When ScAlO3 (scandium aluminum oxide) (R3m) (+2% [11-20] uniaxial strain) is calculated with DFT-LDA, the hole mass (harmonic mean over directions) is 0.896 m_e. When MgHf2O5 (magnesium hafnium oxide) (Cmcm) (at 7.5 GPa) is calculated with DFT-LDA (remark: doubtful), the hole mass (harmonic mean over directions) is 0.999 m_e. When PbBi2SnO6 (lead bismuth tin oxide) (R3) is calculated with RPBE, the hole mass (harmonic mean over directions) is 1.305 m_e. When GaAlBN3 (P3m1) (at 4.5 GPa) is calculated with DFT (PBEsol), the hole mass (harmonic mean over directions) is 0.655 m_e.